DFT results

Cd4SeSPo2 [I-4] / HSE / maximum zone-centre phonon frequency ω_max of the modelled cell: 250.0 1/cm / E_mix (ref. Cd₂SPo and Cd₂SePo, both I4̄2d): 0.625 meV/atom
AlIn₃N₂PAs [Cm, monoclinic] / PET-OMat-S (machine-learned potential) / maximum zone-centre phonon frequency ω_max of the modelled cell: 657.5 1/cm / E_mix (ref. In₄N₂PAs and Al₄N₂PAs, both Cm): -38.78 meV/atom
SiGeS₃Se [P1, triclinic] / r²SCAN+D3(BJ) / maximum zone-centre phonon frequency ω_max of the modelled cell: 557.2 1/cm / E_mix (ref. Si₂S₃Se and Ge₂S₃Se, both Cm): 5.843 meV/atom
CdRh₂In [Fm3̄m, cubic] / SevenNet-0 (machine-learned potential) / maximum zone-centre phonon frequency ω_max of the modelled cell: 167.7 1/cm
Al₃Ga₅C₂O₈ [P1, triclinic] / r²SCAN / maximum zone-centre phonon frequency ω_max of the modelled cell: 879.8 1/cm / E_mix (ref. Al₄CO₄ and Ga₄CO₄, both Cmc21): -3.067 meV/atom
Sr4Au6GaSi [Fmm2] / PET-MAD-S 1.6 (machine-learned potential) / maximum zone-centre phonon frequency ω_max of the modelled cell: 315.1 1/cm
Zn3SSeTe [Imm2] / HSE / maximum zone-centre phonon frequency ω_max of the modelled cell: 279.5 1/cm
LaBr3 [Cmcm] / r²SCAN+D3(BJ) / maximum zone-centre phonon frequency ω_max of the modelled cell: 163.2 1/cm